DFT results

Calculations on H₂O/SiO₂ (single molecule on a pristine free-standing hexagonal bilayer) (at the transition state for passing through) with r²SCAN+rVV10 yield a ν_harm of the permeant's 7th highest vibration with the membrane immobilised of 268 cm⁻¹, a ν_harm of the permeant's 8th highest vibration with the membrane immobilised of 258 cm⁻¹ and a frozen-sheet imaginary wave number ν̃‡ along the reaction coordinate of 115 cm⁻¹.
With r²SCAN+rVV10, we obtain for (Al + Ta)-doped rutile TiO₂ (8-f.u. cell, Ti sites substituted with 1 Al and 1 Ta) (lowest arrangement found, (110) film clamped to the lattice of IrO2, space group Cm) (remark: not checked against measurements; for one orientation of the dopants) an average bond length at the Ti sites of 1.947 Å, a shortest Ti–ligand distance of 1.823 Å, an effective co-ordination number of titanium of 5.3, a largest titanium shift from the ideal position of 0.26 Å, an average bond length at the Al sites of 1.936 Å and a shortest Al–ligand distance of 1.889 Å.
With HSE06 on r²SCAN geometries, we obtain for a Ga atom (bonded to 4 O at 1.85 to 1.87 Å) in low-density a-InGaZnO₄ (ρ = 5.53 g/cm³) (defect-free, quenched sample 4) (remark: such values missed their lab check; a learned potential made the glass; the sign means little, as η is near 1) a ⁷¹Ga quadrupole coupling constant (C_Q) of 7.8 MHz.
Calculations on the reaction OH(surface) + 1/2 Br2(g) → Br(surface) + 1/2 O2(g) + 1/2 H2(g) on Br-substituted GaN(0001) (1.0 OH replaced per nm², top Ga initially 75% OH-capped and 25% H₂O-capped) (1.05 nm² cell) with r²SCAN+rVV10 (remark: not checked against measurements; the polar slab has an unscreened field; the starting surface has a lower form) yield a mean energy change of the reaction on going from zero to this coverage of 1.20 eV.
Calculations on an adlayer of SiCl on Ni/Si-terminated NiSi(010) (axes b < a < c) (1.16 nm² cell) with optB88-vdW//rev-vdW-DF2 (remark: not checked against measurements; lies above a mixture of thinner and denser layers in rev-vdW-DF2) yield an integral formation energy per adsorbate at 3.5 nm⁻² coverage, vs. SiH₄(g), HCl(g) and H₂(g) of -1.83 eV and an integral formation energy per adsorbate at 5.2 nm⁻² coverage, vs. SiH₄(g), HCl(g) and H₂(g) of -1.85 eV.
With HSE06 hybrid DFT, we obtain for the point defect Na_B in monoclinic Al₇BN₈ (Cm) (an ordered alloy) a luminescence band width at 300 K for capture of an electron by the defect with charge -1 of 0.62 eV.
Calculations on bond cleavage in adsorbed CH₃CH yielding CH₂CH* + H* on the Mo/Si termination of tetragonal MoSi₂(110) with rev-vdW-DF2 yield a C–H distance in the transition state, breaking bond of 1.72 Å, an abs(ν_imag) at the TS, rigid slab of 747 cm⁻¹, a Bader charge on the adsorbate in the transition state (net) of -1.07 e and an E_ZPE(TS) − E_ZPE(IS) of -0.09 eV.
Calculations on the gas-phase dissociative ionization e⁻ + C2F3Br → CFBr + CF2⁺ + 2 e⁻ (parent molecule: bromotrifluoroethylene) with B2GP-PLYP-D3(BJ)//ωB97X-D3(BJ) (remark: this method's mean absolute error is over its lab check's limit) yield a 0 K thermochemical limit for the reaction of 14.92 eV.
Calculations on aqueous [P(O)(OH)2-OP(O)2(OH)]⁻ (before any attack on the bond shown by the dash) with B3LYP-D4/C-PCM yield a d(P–O) for the bond to the leaving group of 1.592 Å.
With r2SCAN meta-GGA, we obtain for a Zn atom (with a share of the trapped electrons; neighbours O at 1.98, 2.04 and 2.06 Å; nearest metal In at 2.61 Å; 3.67 Å from the defect) at an O vacancy holding one H (charge -1; as H on metal; the missing O was bonded to 3 In and 1 Zn; nearest metals In at 2.2 Å, In at 2.2 Å, Zn at 2.3 Å, In at 2.3 Å and Ga at 3.2 Å) in amorphous mixed oxide of indium, gallium and zinc in the atomic proportions 4:2:3 (remark: not checked against measurements; a learned potential made the glass; it may ionize in a larger cell; metals trap two of the electrons, and in HSE06 such forms are almost never as stable as charge +1; without the cell's charged background, about 0.2 eV higher per unit of positive charge; with the core hole its sign may differ) a Zn 1s XPS binding energy shift (initial-state approximation) referenced to the mean of all Zn sites in the defect-free film of 0.50 eV and a ΔE_B(Zn 1s, initial state) with respect to the same site in the defect-free cell of 0.21 eV.
With rev-vdW-DF2, we obtain for the Ni(CH₃)Cl + H → NiCl + CH₄ reaction with all species adsorbed on Al/Ni-terminated NiAl(110) (remark: the saddle is only one stage's, and another may be higher; DFT didn't follow the whole path) a Ni–C distance in the transition state, breaking bond of 1.99 Å, a C–H distance in the transition state, forming bond of 1.68 Å, an abs(ν_imag) at the TS, rigid slab of 397 cm⁻¹, a Bader charge on the adsorbate in the transition state (net) of -0.92 e and an E_ZPE(TS) − E_ZPE(IS) of 0.02 eV.
With RPBE, we obtain for an O vacancy near the interface of amorphous HfO2 on amorphous SiO2 (5.4 Å into the amorphous SiO2 from interface 1, total charge 0, reaction: Si-Si + H2 → Si-H + H-Si) (remark: one path at one site in one model; the products have a lower arrangement; not checked against measurements) an energy of the reaction-path end point relative to the neutral site and H₂ at infinite separation of 1.61 eV.
With GGA-PBEsol, we obtain for RP Ca₂ZrO₄ ((001) film at -2% biaxial strain, space group Pbca, the ideal Ruddlesden-Popper cell's axes a ≤ b) (remark: the same calculation in r2SCAN+rVV10 missed its lab check; r2SCAN+rVV10 missed a lab check of how strain shifts anatase's soft mode) a soft phonon frequency for polarization along a of 84 cm⁻¹, a frequency of the soft mode polarized along b of 84 cm⁻¹, a soft phonon frequency for polarization along c of 202 cm⁻¹, a soft-mode fraction of the ionic dielectric constant along a of 0.20, a Δε_soft/ε_ion along b of 0.20 and a proportion of the ionic dielectric response along c arising from the soft phonon of 0.39.
With GGA-PBEsol, we obtain for orthorhombic YPdAl (Pnma) (r2SCAN structure, axes b < a < c) a resistivity–mean free path product for transport along a, constant-λ approximation of 17.7 ×10⁻¹⁶ Ω m², a b-axis ρ₀λ figure of merit in the constant-mean-free-path approximation of 16.1 ×10⁻¹⁶ Ω m², a c-axis ρ₀λ figure of merit in the constant-mean-free-path approximation of 25.9 ×10⁻¹⁶ Ω m² and a ρ_0λ from the directionally averaged conductivity in the constant-mean-free-path approximation of 19.0 ×10⁻¹⁶ Ω m².
With r²SCAN+rVV10, we obtain for Ir(111), with a quarter layer of O in fcc hollows (2×2), after adsorbing 11.8 Cl per nm² (1.02 nm² cell) (remark: a rebuilt layer, which a real surface needn't reach; r2SCAN+rVV10's magnetism here may be an artefact) a mean net atomic charge (Bader) of added Cl with 1 Ir neighbours of -0.34 e and a ⟨d(Cl–Ir)⟩ for added Cl bonded to 1 Ir of 2.281 Å.
Calculations on the gas-phase reaction SiCl(CH3)3 + Si(OH)(OSiH3)3 → Si(CH3)3(OSi(OSiH3)3) + HCl (second reactant: a molecular model of a lone silanol; surface modeled: silica) with r²SCAN-D4//ωB97X-D3(BJ) (remark: not checked against measurements) yield a Δ_rH(298 K) of -19.0 kJ/mol.